Simulation summary

Within unimolecular rate theory on r²SCAN-D4//PBE0-D3(BJ), gaseous CH4 (10 Pa in 100 Pa of N2) (remark: the same calculation in ωB97M-V missed its lab check on main-group rates) is found to have a common logarithm of the upper bound to the total one-step unimolecular thermal decomposition rate in s⁻¹ at 100 °C of -45.4, a common logarithm of the upper bound to the total one-step unimolecular thermal decomposition rate in s⁻¹ at 200 °C of -33.2, a common logarithm of the upper bound to the total one-step unimolecular thermal decomposition rate in s⁻¹ at 300 °C of -25.2 and a common logarithm of the upper bound to the total one-step unimolecular thermal decomposition rate in s⁻¹ at 400 °C of -19.6.

Within unimolecular rate theory on CCSD(T)//PBE0-D3(BJ), gaseous Ir(hfac)(CO)2 (10 Pa in 100 Pa of N2, hfac: hexafluoroacetylacetonate) (remark: the same calculation in ωB97M-V missed its lab check on main-group rates) is found to have a common logarithm of the upper bound to the total one-step unimolecular thermal decomposition rate in s⁻¹ at 100 °C of -21.4, a common logarithm of the upper bound to the total one-step unimolecular thermal decomposition rate in s⁻¹ at 200 °C of -13.0, a common logarithm of the upper bound to the total one-step unimolecular thermal decomposition rate in s⁻¹ at 300 °C of -7.5, a common logarithm of the upper bound to the total one-step unimolecular thermal decomposition rate in s⁻¹ at 400 °C of -3.6 and a lower bound on the temperature at which the total one-step unimolecular decomposition rate reaches 0.01 s⁻¹ of 455 °C.

gaseous WOCl2 (10 Pa in 100 Pa of N2) was studied in unimolecular rate theory on r²SCAN-D4//PBE0-D3(BJ) (remark: the same calculation in ωB97M-V missed its lab check on main-group rates; a ground state's spin is unsure), where its common logarithm of the upper bound to the total one-step unimolecular thermal decomposition rate in s⁻¹ at 100 °C equals -49.5, its common logarithm of the upper bound to the total one-step unimolecular thermal decomposition rate in s⁻¹ at 200 °C equals -36.3, its common logarithm of the upper bound to the total one-step unimolecular thermal decomposition rate in s⁻¹ at 300 °C equals -27.8 and its common logarithm of the upper bound to the total one-step unimolecular thermal decomposition rate in s⁻¹ at 400 °C equals -21.9.

Within unimolecular rate theory on ωB97M(2)//PBE0-D3(BJ), gaseous cyclo[C(CO)CHCHCHCH] (10 Pa in 100 Pa of N2) (remark: the same calculation in ωB97M-V missed its lab check on main-group rates; faster routes may be missing) is found to have a common logarithm of the upper bound to the total one-step unimolecular thermal decomposition rate in s⁻¹ at 100 °C of -27.5, a common logarithm of the upper bound to the total one-step unimolecular thermal decomposition rate in s⁻¹ at 200 °C of -17.8, a common logarithm of the upper bound to the total one-step unimolecular thermal decomposition rate in s⁻¹ at 300 °C of -11.5, a common logarithm of the upper bound to the total one-step unimolecular thermal decomposition rate in s⁻¹ at 400 °C of -7.1 and a lower bound on the temperature at which the total one-step unimolecular decomposition rate reaches 0.01 s⁻¹ of 570 °C.

gaseous Rh(hfac)(CO)2 (10 Pa in 100 Pa of N2, hfac: hexafluoroacetylacetonate) was studied in unimolecular rate theory on CCSD(T)//PBE0-D3(BJ) (remark: the same calculation in ωB97M-V missed its lab check on main-group rates), where its common logarithm of the upper bound to the total one-step unimolecular thermal decomposition rate in s⁻¹ at 100 °C equals -12.4, its common logarithm of the upper bound to the total one-step unimolecular thermal decomposition rate in s⁻¹ at 200 °C equals -5.9, its common logarithm of the upper bound to the total one-step unimolecular thermal decomposition rate in s⁻¹ at 300 °C equals -1.6, its common logarithm of the upper bound to the total one-step unimolecular thermal decomposition rate in s⁻¹ at 400 °C equals 1.3 and its lower bound on the temperature at which the total one-step unimolecular decomposition rate reaches 0.01 s⁻¹ equals 290 °C.

gaseous RuCl4 (10 Pa in 100 Pa of N2) was studied in unimolecular rate theory on ωB97M-V//PBE0-D3(BJ) (remark: this method missed its lab check on main-group rates; the fastest channel needs a change of spin, so may be far slower; a ground state's spin is unsure), where its common logarithm of the upper bound to the total one-step unimolecular thermal decomposition rate in s⁻¹ at 100 °C equals -16.5, its common logarithm of the upper bound to the total one-step unimolecular thermal decomposition rate in s⁻¹ at 200 °C equals -10.2, its common logarithm of the upper bound to the total one-step unimolecular thermal decomposition rate in s⁻¹ at 300 °C equals -6.2, its common logarithm of the upper bound to the total one-step unimolecular thermal decomposition rate in s⁻¹ at 400 °C equals -3.5 and its lower bound on the temperature at which the total one-step unimolecular decomposition rate reaches 0.01 s⁻¹ equals 475 °C.

Within unimolecular rate theory on ωB97M(2)//PBE0-D3(BJ), gaseous SiI3N(CH3)2 (10 Pa in 100 Pa of N2) (remark: the same calculation in ωB97M-V missed its lab check on main-group rates) is found to have a common logarithm of the upper bound to the total one-step unimolecular thermal decomposition rate in s⁻¹ at 100 °C of -23.2, a common logarithm of the upper bound to the total one-step unimolecular thermal decomposition rate in s⁻¹ at 200 °C of -14.6, a common logarithm of the upper bound to the total one-step unimolecular thermal decomposition rate in s⁻¹ at 300 °C of -9.1, a common logarithm of the upper bound to the total one-step unimolecular thermal decomposition rate in s⁻¹ at 400 °C of -5.1 and a lower bound on the temperature at which the total one-step unimolecular decomposition rate reaches 0.01 s⁻¹ of 510 °C.

Within unimolecular rate theory on CCSD(T)//PBE0-D3(BJ), gaseous Rh(acac)(cod) (10 Pa in 100 Pa of N2, acac: acetylacetonate, cod: 1,5-cyclooctadiene) (remark: the same calculation in ωB97M-V missed its lab check on main-group rates; faster routes may be missing) is found to have a common logarithm of the upper bound to the total one-step unimolecular thermal decomposition rate in s⁻¹ at 100 °C of -21.8, a common logarithm of the upper bound to the total one-step unimolecular thermal decomposition rate in s⁻¹ at 200 °C of -12.6, a common logarithm of the upper bound to the total one-step unimolecular thermal decomposition rate in s⁻¹ at 300 °C of -6.6, a common logarithm of the upper bound to the total one-step unimolecular thermal decomposition rate in s⁻¹ at 400 °C of -2.3 and a lower bound on the temperature at which the total one-step unimolecular decomposition rate reaches 0.01 s⁻¹ of 410 °C.